[r2SCAN+SOC] Cs2Na2PoTe [No. 74] (remark: doubtful: it includes the strain energy of another functional's geometry): energy of mixing ΔE_mix (reference states: CsNaPo and CsNaTe, both in space group P4/nmm) = 2.127 meV per atom